{"formula": "Ga2CoLa", "sg": "Cmcm", "xc": "r²SCAN", "unscreened Drude plasma energy [eV]": 3.65, "lowest volume plasmon energy E_p [eV]": 13.76, "solar absorptance at zero transmittance [%]": 43, "fraction of daylight transmitted by a 10-nm-thick film [%]": 23, "hyperbolic bandwidth [eV]": 0.00, "⟨ε_2^inter⟩ (800–2500 nm)": 36}
{"formula": "InSnBi2", "sg": "P4/mmm", "xc": "r2SCAN+rVV10", "unscreened Drude plasma energy [eV]": 8.58, "lowest volume plasmon energy E_p [eV]": 13.51, "quasi-static Q_LSPR (−ε_1/ε_2) at 633 nm": 1.1, "solar absorptance at zero transmittance [%]": 17, "fraction of daylight transmitted by a 10-nm-thick film [%]": 12, "hyperbolic bandwidth [eV]": 0.00}
{"formula": "Pt7YSi2", "sg": "I4/mmm", "xc": "r²SCAN", "unscreened Drude plasma energy [eV]": 4.41, "smallest principal Drude plasma energy ħω_p [eV]": 3.86, "lowest volume plasmon energy E_p [eV]": 16.94, "solar absorptance at zero transmittance [%]": 43, "fraction of daylight transmitted by a 10-nm-thick film [%]": 20, "hyperbolic bandwidth [eV]": 0.00}
{"formula": "GaRh6Ru", "sg": "P4/mmm", "xc": "r²SCAN", "unscreened Drude plasma energy [eV]": 5.43, "smallest principal Drude plasma energy ħω_p [eV]": 3.66, "quasi-static Q_LSPR (−ε_1/ε_2) at 633 nm": 0.75, "solar absorptance at zero transmittance [%]": 23, "fraction of daylight transmitted by a 10-nm-thick film [%]": 10, "hyperbolic bandwidth [eV]": 0.00}
{"formula": "AgPd3Mg2", "sg": "P4/mmm", "xc": "r²SCAN", "unscreened Drude plasma energy [eV]": 6.65, "smallest principal Drude plasma energy ħω_p [eV]": 6.18, "quasi-static Q_LSPR (−ε_1/ε_2) at 633 nm": 0.76, "solar absorptance at zero transmittance [%]": 30, "fraction of daylight transmitted by a 10-nm-thick film [%]": 34, "hyperbolic bandwidth [eV]": 0.00}
{"formula": "ScPt2Au", "sg": "I4/mmm", "xc": "r²SCAN", "unscreened Drude plasma energy [eV]": 4.88, "smallest principal Drude plasma energy ħω_p [eV]": 4.44, "lowest volume plasmon energy E_p [eV]": 11.13, "solar absorptance at zero transmittance [%]": 46, "fraction of daylight transmitted by a 10-nm-thick film [%]": 20, "hyperbolic bandwidth [eV]": 0.00}
{"formula": "antimony", "sg": "I41/amd", "xc": "r2SCAN+rVV10", "unscreened Drude plasma energy [eV]": 10.27, "smallest principal Drude plasma energy ħω_p [eV]": 10.10, "lowest volume plasmon energy E_p [eV]": 15.60, "quasi-static Q_LSPR (−ε_1/ε_2) at 633 nm": 2.4, "solar absorptance at zero transmittance [%]": 12, "fraction of daylight transmitted by a 10-nm-thick film [%]": 21}
{"formula": "OsHfAs", "sg": "P-62m", "xc": "r²SCAN", "unscreened Drude plasma energy [eV]": 3.21, "smallest principal Drude plasma energy ħω_p [eV]": 2.23, "lowest volume plasmon energy E_p [eV]": 22.28, "solar absorptance at zero transmittance [%]": 48, "fraction of daylight transmitted by a 10-nm-thick film [%]": 22, "hyperbolic bandwidth [eV]": 0.00}
{"formula": "Pt2Te3S", "sg": "C2/m", "xc": "r2SCAN+rVV10", "unscreened Drude plasma energy [eV]": 1.69, "smallest principal Drude plasma energy ħω_p [eV]": 1.42, "lowest volume plasmon energy E_p [eV]": 19.19, "solar absorptance at zero transmittance [%]": 53, "fraction of daylight transmitted by a 10-nm-thick film [%]": 22, "hyperbolic bandwidth [eV]": 0.00}
{"formula": "In6Ba", "sg": "Cmcm", "xc": "r²SCAN", "unscreened Drude plasma energy [eV]": 3.16, "smallest principal Drude plasma energy ħω_p [eV]": 2.62, "lowest volume plasmon energy E_p [eV]": 10.77, "quasi-static Q_LSPR (−ε_1/ε_2) at 633 nm": 0.28, "solar absorptance at zero transmittance [%]": 33, "fraction of daylight transmitted by a 10-nm-thick film [%]": 15}
{"formula": "Ga4ZnNi2", "sg": "R-3m", "xc": "r²SCAN", "unscreened Drude plasma energy [eV]": 6.51, "smallest principal Drude plasma energy ħω_p [eV]": 4.32, "lowest volume plasmon energy E_p [eV]": 14.50, "quasi-static Q_LSPR (−ε_1/ε_2) at 633 nm": 0.43, "solar absorptance at zero transmittance [%]": 30, "fraction of daylight transmitted by a 10-nm-thick film [%]": 27}
{"formula": "Mg2YCa", "sg": "P4/mmm", "xc": "r²SCAN", "unscreened Drude plasma energy [eV]": 3.60, "smallest principal Drude plasma energy ħω_p [eV]": 3.01, "lowest volume plasmon energy E_p [eV]": 10.63, "quasi-static Q_LSPR (−ε_1/ε_2) at 633 nm": 0.57, "solar absorptance at zero transmittance [%]": 40, "fraction of daylight transmitted by a 10-nm-thick film [%]": 40}
{"formula": "Al2In3Y3", "sg": "Cmcm", "xc": "r²SCAN", "unscreened Drude plasma energy [eV]": 2.64, "smallest principal Drude plasma energy ħω_p [eV]": 2.40, "lowest volume plasmon energy E_p [eV]": 12.86, "solar absorptance at zero transmittance [%]": 45, "fraction of daylight transmitted by a 10-nm-thick film [%]": 26, "hyperbolic bandwidth [eV]": 0.00}
{"formula": "Bi2AuNi", "sg": "P-3m1", "xc": "r²SCAN", "unscreened Drude plasma energy [eV]": 5.61, "smallest principal Drude plasma energy ħω_p [eV]": 4.41, "lowest volume plasmon energy E_p [eV]": 14.03, "quasi-static Q_LSPR (−ε_1/ε_2) at 633 nm": 0.33, "solar absorptance at zero transmittance [%]": 30, "fraction of daylight transmitted by a 10-nm-thick film [%]": 16}
{"formula": "MgPd5Al2", "sg": "Pbam", "xc": "r²SCAN", "unscreened Drude plasma energy [eV]": 3.80, "smallest principal Drude plasma energy ħω_p [eV]": 3.35, "lowest volume plasmon energy E_p [eV]": 15.18, "quasi-static Q_LSPR (−ε_1/ε_2) at 633 nm": 0.58, "solar absorptance at zero transmittance [%]": 34, "fraction of daylight transmitted by a 10-nm-thick film [%]": 27}
{"formula": "Sc2Pt2Bi", "sg": "P4/mbm", "xc": "r²SCAN", "unscreened Drude plasma energy [eV]": 5.00, "smallest principal Drude plasma energy ħω_p [eV]": 3.38, "lowest volume plasmon energy E_p [eV]": 13.31, "quasi-static Q_LSPR (−ε_1/ε_2) at 633 nm": 0.33, "solar absorptance at zero transmittance [%]": 36, "fraction of daylight transmitted by a 10-nm-thick film [%]": 24}
{"formula": "AlIr5Y2B2", "sg": "P4/mbm", "xc": "r²SCAN", "unscreened Drude plasma energy [eV]": 2.17, "smallest principal Drude plasma energy ħω_p [eV]": 1.77, "lowest volume plasmon energy E_p [eV]": 19.83, "solar absorptance at zero transmittance [%]": 50, "fraction of daylight transmitted by a 10-nm-thick film [%]": 22, "hyperbolic bandwidth [eV]": 0.26}
{"formula": "LaYRuCu", "sg": "F-43m", "xc": "r²SCAN", "unscreened Drude plasma energy [eV]": 4.68, "lowest volume plasmon energy E_p [eV]": 11.31, "quasi-static Q_LSPR (−ε_1/ε_2) at 633 nm": 0.05, "solar absorptance at zero transmittance [%]": 42, "fraction of daylight transmitted by a 10-nm-thick film [%]": 26, "⟨ε_2^inter⟩ (800–2500 nm)": 32}
{"formula": "Al4Cu9La", "sg": "I4/mcm", "xc": "r²SCAN", "unscreened Drude plasma energy [eV]": 3.95, "smallest principal Drude plasma energy ħω_p [eV]": 3.54, "lowest volume plasmon energy E_p [eV]": 13.48, "quasi-static Q_LSPR (−ε_1/ε_2) at 633 nm": 0.41, "solar absorptance at zero transmittance [%]": 33, "fraction of daylight transmitted by a 10-nm-thick film [%]": 28}
{"formula": "ZnPdIr2Mg2Y3", "sg": "Amm2", "xc": "r²SCAN", "unscreened Drude plasma energy [eV]": 3.39, "smallest principal Drude plasma energy ħω_p [eV]": 3.03, "lowest volume plasmon energy E_p [eV]": 13.02, "quasi-static Q_LSPR (−ε_1/ε_2) at 633 nm": 0.35, "solar absorptance at zero transmittance [%]": 38, "fraction of daylight transmitted by a 10-nm-thick film [%]": 26}
{"formula": "In14Mg20K3", "sg": "Pm-3m", "xc": "r²SCAN", "unscreened Drude plasma energy [eV]": 2.45, "lowest volume plasmon energy E_p [eV]": 11.01, "quasi-static Q_LSPR (−ε_1/ε_2) at 633 nm": 0.11, "solar absorptance at zero transmittance [%]": 34, "fraction of daylight transmitted by a 10-nm-thick film [%]": 11, "⟨ε_2^inter⟩ (800–2500 nm)": 41}
{"formula": "Mg6LaSi2", "sg": "P4/mmm", "xc": "r²SCAN", "unscreened Drude plasma energy [eV]": 3.83, "lowest volume plasmon energy E_p [eV]": 12.69, "quasi-static Q_LSPR (−ε_1/ε_2) at 633 nm": 0.32, "solar absorptance at zero transmittance [%]": 32, "fraction of daylight transmitted by a 10-nm-thick film [%]": 17, "hyperbolic bandwidth [eV]": 0.00}
{"formula": "PtRhRu4", "sg": "C2/m", "xc": "r²SCAN", "unscreened Drude plasma energy [eV]": 7.12, "smallest principal Drude plasma energy ħω_p [eV]": 6.46, "lowest volume plasmon energy E_p [eV]": 9.64, "quasi-static Q_LSPR (−ε_1/ε_2) at 633 nm": 0.66, "solar absorptance at zero transmittance [%]": 20, "fraction of daylight transmitted by a 10-nm-thick film [%]": 7}
{"formula": "cubic cobalt diselenide", "xc": "r²SCAN", "unscreened Drude plasma energy [eV]": 2.57, "solar absorptance at zero transmittance [%]": 57, "fraction of daylight transmitted by a 10-nm-thick film [%]": 28, "⟨ε_2^inter⟩ (800–2500 nm)": 15}
{"formula": "BaRhSi2", "sg": "Cmcm", "xc": "r²SCAN", "unscreened Drude plasma energy [eV]": 4.12, "smallest principal Drude plasma energy ħω_p [eV]": 2.51, "lowest volume plasmon energy E_p [eV]": 12.87, "quasi-static Q_LSPR (−ε_1/ε_2) at 633 nm": 0.08, "solar absorptance at zero transmittance [%]": 49, "fraction of daylight transmitted by a 10-nm-thick film [%]": 45}
{"formula": "ScPdCu", "sg": "I4mm", "xc": "r²SCAN", "unscreened Drude plasma energy [eV]": 4.62, "lowest volume plasmon energy E_p [eV]": 10.55, "solar absorptance at zero transmittance [%]": 48, "fraction of daylight transmitted by a 10-nm-thick film [%]": 42, "hyperbolic bandwidth [eV]": 0.00, "⟨ε_2^inter⟩ (800–2500 nm)": 28}
{"formula": "Ga3Zn2Ba", "sg": "P6/mmm", "xc": "r²SCAN", "unscreened Drude plasma energy [eV]": 6.76, "smallest principal Drude plasma energy ħω_p [eV]": 6.55, "lowest volume plasmon energy E_p [eV]": 11.98, "quasi-static Q_LSPR (−ε_1/ε_2) at 633 nm": 0.49, "solar absorptance at zero transmittance [%]": 28, "fraction of daylight transmitted by a 10-nm-thick film [%]": 17}
{"formula": "Al8Cu4Mg", "sg": "I4/mmm", "xc": "r²SCAN", "unscreened Drude plasma energy [eV]": 5.14, "lowest volume plasmon energy E_p [eV]": 15.75, "quasi-static Q_LSPR (−ε_1/ε_2) at 633 nm": 0.38, "solar absorptance at zero transmittance [%]": 24, "fraction of daylight transmitted by a 10-nm-thick film [%]": 8, "hyperbolic bandwidth [eV]": 0.00}
{"formula": "Sr2IrPdIn4", "sg": "Amm2", "xc": "r²SCAN", "unscreened Drude plasma energy [eV]": 4.02, "smallest principal Drude plasma energy ħω_p [eV]": 3.29, "lowest volume plasmon energy E_p [eV]": 11.57, "quasi-static Q_LSPR (−ε_1/ε_2) at 633 nm": 0.24, "solar absorptance at zero transmittance [%]": 42, "fraction of daylight transmitted by a 10-nm-thick film [%]": 34}
{"formula": "Ni5SrGe3", "sg": "Cmcm", "xc": "r²SCAN", "unscreened Drude plasma energy [eV]": 2.88, "smallest principal Drude plasma energy ħω_p [eV]": 2.58, "lowest volume plasmon energy E_p [eV]": 15.94, "quasi-static Q_LSPR (−ε_1/ε_2) at 633 nm": 0.38, "solar absorptance at zero transmittance [%]": 40, "fraction of daylight transmitted by a 10-nm-thick film [%]": 30}
{"formula": "TaHf3N2", "sg": "Cmcm", "xc": "r²SCAN", "unscreened Drude plasma energy [eV]": 4.25, "smallest principal Drude plasma energy ħω_p [eV]": 3.28, "lowest volume plasmon energy E_p [eV]": 18.84, "solar absorptance at zero transmittance [%]": 48, "fraction of daylight transmitted by a 10-nm-thick film [%]": 33, "hyperbolic bandwidth [eV]": 0.00}
{"formula": "PdY4Se2S", "sg": "P2/m", "xc": "r²SCAN", "unscreened Drude plasma energy [eV]": 2.93, "smallest principal Drude plasma energy ħω_p [eV]": 2.58, "lowest volume plasmon energy E_p [eV]": 12.67, "solar absorptance at zero transmittance [%]": 54, "fraction of daylight transmitted by a 10-nm-thick film [%]": 53, "hyperbolic bandwidth [eV]": 0.00}